First-principles data

Within r2SCAN, a complex of Mg substituting for In and a P-on-In antisite defect in zinc-blende indium phosphide (F-43m) (charge -1, C1 symmetry, local vibrational mode: the 13th highest of 14 found about its light atoms, in a phonon gap) (remark: its lab check passed, but had no case like this; further local modes may be missing) is found to have a harmonic isotopic frequency shift on replacing ²⁴Mg with ²⁶Mg at the defect's Mg site of -2.5 cm-1.